compound & system & theory & remark & result \\
\hline
otherwise hydrogen-terminated Ge(001) 2x1 surface & reaction SiH2Cl2(g) → SiH2Cl* + Cl* (dissociative adsorption; SiH2Cl goes to the Ge atom and Cl to the Ga atom) at the two atoms of one dimer (bare Ge and bare Ga), cell cross-section 2.56 nm² parallel to the surface & HSE06-D3(BJ)//r2SCAN+rVV10 with a ωB97M-V cluster correction & not checked against measurements & adsorption energy prior to reaction, negative for binding -0.66 eV \\
α-cristobalite SiO$_2$(101) at a hydroxyl coverage of 4.9 nm⁻² (one OH per silanol Si) & reaction O-H* + Sn(iPr)(NMe2)3 → O-Sn(iPr)(NMe2)2* + HNMe2 (first ligand exchange), calculated in a cell of 1.63 square nanometers & HSE06-D3(BJ)//r2SCAN+rVV10 & not checked against measurements & adsorption energy prior to reaction (negative values indicate binding) -1.39 eV; final-state energy with the by-product desorbed, referenced to the isolated reactants (best site found) -1.68 eV \\